Simulation summary

When intermetallic TiMoNi2Zn2 (space group No. 164) is calculated with PBEsol, the elastic stiffness constant C33 is 366.4 GPa, the elastic stiffness constant C44 is 59.26 GPa, the free-carrier plasma energy averaged over all directions is 3.342 eV, the basal-plane Drude plasma energy ħω_p is 2.934 eV, the c-axis unscreened plasma energy is 4.037 eV and the mean ρ0 × λ over crystal directions is 16.57 10⁻¹⁶ Ω m².
We ran PBEsol on the magnesium palladium aluminum germanide Mg3PdAl3Ge2 (space group No. 189) and found that its elastic stiffness constant C33 is 128.1 GPa, its elastic stiffness constant C44 is 41.64 GPa, its polycrystalline Poisson's ratio ν (Hill average) is 0.277, its polycrystalline longitudinal sound velocity is 5.670 km/s, its shear sound speed (polycrystalline) is 3.147 km/s and its Debye temperature from elastic constants is 402.2 K.
When the hafnium titanium silicide HfTiSi (space group No. 139) is calculated with PBEsol, the elastic stiffness constant C33 is 315.5 GPa, the elastic stiffness constant C44 is 97.26 GPa, the basal-plane Drude plasma energy ħω_p is 4.190 eV, the mean ρ0 × λ over crystal directions is 10.30 10⁻¹⁶ Ω m², the ab-plane ρ × λ is 10.21 10⁻¹⁶ Ω m² and the ρλ along the c-axis is 10.49 10⁻¹⁶ Ω m².
We ran PBEsol on Rb3TaO8 (space group I-42m) and found that its elastic stiffness constant C33 is 42.65 GPa, its elastic stiffness constant C44 is 10.31 GPa, its polycrystalline Poisson's ratio ν (Hill average) is 0.302, its polycrystalline longitudinal sound velocity is 3.309 km/s, its shear sound speed (polycrystalline) is 1.761 km/s and its Debye temperature from elastic constants is 229.8 K.
When intermetallic VNb2Rh3 (space group No. 123) is calculated with PBEsol, the elastic stiffness constant C33 is 395.6 GPa, the elastic stiffness constant C44 is 120.7 GPa, the polycrystalline Poisson's ratio ν (Hill average) is 0.334, the polycrystalline longitudinal sound velocity is 5.987 km/s, the shear sound speed (polycrystalline) is 2.988 km/s and the Debye temperature from elastic constants is 408.4 K.
When intermetallic Zr2TaIr (space group No. 131) is calculated with PBEsol, the elastic stiffness constant C33 is 350.5 GPa, the elastic stiffness constant C44 is 22.70 GPa, the polycrystalline Poisson's ratio ν (Hill average) is 0.386, the polycrystalline longitudinal sound velocity is 4.412 km/s, the shear sound speed (polycrystalline) is 1.903 km/s and the Debye temperature from elastic constants is 243.4 K.
We ran PBEsol on Ti2RhC (space group P63/mmc) and found that its elastic stiffness constant C33 is 377.0 GPa, its elastic stiffness constant C44 is 51.44 GPa, its polycrystalline Poisson's ratio ν (Hill average) is 0.325, its polycrystalline longitudinal sound velocity is 6.774 km/s, its shear sound speed (polycrystalline) is 3.449 km/s and its Debye temperature from elastic constants is 497.5 K.
We ran PBEsol on Cu2InBSe4 (space group No. 82) and found that its elastic stiffness constant C33 is 108.5 GPa, its elastic stiffness constant C44 is 41.23 GPa, its polycrystalline Poisson's ratio ν (Hill average) is 0.322, its polycrystalline longitudinal sound velocity is 4.524 km/s, its shear sound speed (polycrystalline) is 2.318 km/s and its Debye temperature from elastic constants is 284.2 K.
We ran PBEsol on the cesium cobalt phosphide CsCo2P2 (space group No. 139) and found that its elastic stiffness constant C33 is 87.42 GPa, its elastic stiffness constant C44 is 37.36 GPa, its polycrystalline Poisson's ratio ν (Hill average) is 0.204, its polycrystalline longitudinal sound velocity is 4.749 km/s, its shear sound speed (polycrystalline) is 2.896 km/s and its Debye temperature from elastic constants is 357.4 K.
When the calcium gallium titanium oxide CaGa2TiO6 (space group No. 146) is calculated with PBEsol, the elastic stiffness constant C33 is 251.7 GPa, the elastic stiffness constant C44 is 58.45 GPa, the polycrystalline Poisson's ratio ν (Hill average) is 0.333, the polycrystalline longitudinal sound velocity is 7.216 km/s, the shear sound speed (polycrystalline) is 3.613 km/s and the Debye temperature from elastic constants is 548.2 K.
When CSi9 (space group No. 160) is calculated with PBEsol, the elastic stiffness constant C33 is 230.0 GPa, the elastic stiffness constant C44 is 56.61 GPa, the polycrystalline Poisson's ratio ν (Hill average) is 0.255, the empirically estimated Vickers hardness is 8.787 GPa, the polycrystalline longitudinal sound velocity is 8.522 km/s and the shear sound speed (polycrystalline) is 4.890 km/s.
We ran PBEsol on Al5PSb4 (space group No. 160) and found that its elastic stiffness constant C33 is 113.0 GPa, its elastic stiffness constant C44 is 26.85 GPa, its polycrystalline Poisson's ratio ν (Hill average) is 0.276, its empirically estimated Vickers hardness is 4.603 GPa, its polycrystalline longitudinal sound velocity is 4.990 km/s and its shear sound speed (polycrystalline) is 2.778 km/s.
When the strontium tin fluoride SrSnF6 (space group No. 148) is calculated with r²SCAN, the elastic stiffness constant C33 is 18.91 GPa, the elastic stiffness constant C44 is 9.58 GPa, the polycrystalline Poisson's ratio ν (Hill average) is -0.175, the polycrystalline longitudinal sound velocity is 1.953 km/s, the shear sound speed (polycrystalline) is 1.480 km/s and the Debye temperature from elastic constants is 173.0 K.
We ran PBEsol on the lutetium gold oxide Lu2AuO2 (space group No. 139) and found that its elastic stiffness constant C33 is 157.5 GPa, its elastic stiffness constant C44 is 22.85 GPa, its free-carrier plasma energy averaged over all directions is 4.410 eV, its basal-plane Drude plasma energy ħω_p is 5.379 eV, its c-axis unscreened plasma energy is 0.677 eV and its mean ρ0 × λ over crystal directions is 21.39 10⁻¹⁶ Ω m².
We ran PBEsol on intermetallic Hf3Ni2Ga (space group No. 123) and found that its elastic stiffness constant C33 is 205.0 GPa, its elastic stiffness constant C44 is 51.51 GPa, its free-carrier plasma energy averaged over all directions is 3.985 eV, its basal-plane Drude plasma energy ħω_p is 4.186 eV, its c-axis unscreened plasma energy is 3.550 eV and its mean ρ0 × λ over crystal directions is 12.69 10⁻¹⁶ Ω m².
We ran PBEsol on intermetallic V3Mo2 (space group No. 166) and found that its elastic stiffness constant C33 is 289.3 GPa, its elastic stiffness constant C44 is 99.78 GPa, its free-carrier plasma energy averaged over all directions is 5.842 eV, its c-axis unscreened plasma energy is 5.942 eV, its mean ρ0 × λ over crystal directions is 7.412 10⁻¹⁶ Ω m² and its ab-plane ρ × λ is 7.155 10⁻¹⁶ Ω m².
When intermetallic Mg4PdAg (space group No. 123) is calculated with N12, the elastic stiffness constant C33 is 67.88 GPa, the elastic stiffness constant C44 is 59.09 GPa, the polycrystalline Poisson's ratio ν (Hill average) is 0.293, the polycrystalline longitudinal sound velocity is 4.673 km/s, the shear sound speed (polycrystalline) is 2.527 km/s and the Debye temperature from elastic constants is 318.9 K.
We ran PBEsol on the sodium cadmium lead oxide Na2CdPbO4 (space group No. 121) and found that its elastic stiffness constant C33 is 77.81 GPa, its elastic stiffness constant C44 is 21.99 GPa and its polycrystalline Poisson's ratio ν (Hill average) is 0.411.
When Pb4SiGe3 (space group P3m1) is calculated with PBEsol, the elastic stiffness constant C33 is 80.42 GPa, the elastic stiffness constant C44 is 15.53 GPa, the polycrystalline Poisson's ratio ν (Hill average) is 0.306, the polycrystalline longitudinal sound velocity is 3.082 km/s, the shear sound speed (polycrystalline) is 1.628 km/s and the Debye temperature from elastic constants is 172.5 K.
When CaZr2Ni2 (space group I4/mmm) is calculated with HISS, the elastic stiffness constant C33 is 93.32 GPa, the elastic stiffness constant C44 is 35.48 GPa, the polycrystalline Poisson's ratio ν (Hill average) is 0.312, the polycrystalline longitudinal sound velocity is 5.034 km/s, the shear sound speed (polycrystalline) is 2.629 km/s and the Debye temperature from elastic constants is 321.9 K.
We ran HSE06 on intermetallic NiCo2Ga3 (space group No. 123) and found that its elastic stiffness constant C33 is 245.3 GPa, its elastic stiffness constant C44 is 115.1 GPa, its polycrystalline Poisson's ratio ν (Hill average) is 0.290, its polycrystalline longitudinal sound velocity is 5.865 km/s, its shear sound speed (polycrystalline) is 3.187 km/s and its Debye temperature from elastic constants is 466.9 K.
When NbWS3Se (space group No. 156) is calculated with rVV10, the elastic stiffness constant C33 is 61.65 GPa, the elastic stiffness constant C44 is 9.59 GPa and the polycrystalline Poisson's ratio ν (Hill average) is 0.274.
We ran r²SCAN on intermetallic RuZr (space group No. 166) and found that its elastic stiffness constant C33 is 285.0 GPa, its elastic stiffness constant C44 is 109.8 GPa, its highest Γ-point phonon frequency of the simulation cell is 212.6 cm-1, its polycrystalline Poisson's ratio ν (Hill average) is 0.299, its polycrystalline longitudinal sound velocity is 5.829 km/s and its shear sound speed (polycrystalline) is 3.121 km/s.
When CsAcF4 (space group P4/mmm) is calculated with PBEsol+SOC, the elastic stiffness constant C33 is 78.23 GPa, the elastic stiffness constant C44 is 18.00 GPa, the polycrystalline Poisson's ratio ν (Hill average) is 0.301, the polycrystalline longitudinal sound velocity is 3.739 km/s, the shear sound speed (polycrystalline) is 1.993 km/s and the Debye temperature from elastic constants is 242.1 K.